Calculations on the Se_Br defect in Na2HfBr6 (R-3) with r2SCAN+rVV10, against HSE06's band edges yield a donor ionisation energy (E_C − E_D) of 3.31 eV, an acceptor level above the VBM of 1.98 eV and a deepest defect level measured from the nearest band edge of 1.98 eV.

With r2SCAN+rVV10, against HSE06's band edges, we obtain for the S_Cl defect in Na2HgCl4 (Pbam) a donor ionisation energy (E_C − E_D) of 2.37 eV, an acceptor ionization energy of the dopant of 1.30 eV and a deepest defect level measured from the nearest band edge of 1.30 eV.

Calculations on S on Cl's site in Na2CdCl4 (Pbam) with r2SCAN+rVV10, against HSE06's band edges yield a donor ionisation energy (E_C − E_D) of 3.80 eV, an acceptor ionization energy of the dopant of 2.22 eV and a deepest defect level measured from the nearest band edge of 2.22 eV.

With r2SCAN+rVV10, against HSE06's band edges, we obtain for P on S's site in Cs2TiS3 (Cmcm) a donor ionisation energy (E_C − E_D) of 0.85 eV, an acceptor ionization energy of the dopant of 1.37 eV and a deepest defect level measured from the nearest band edge of 0.85 eV.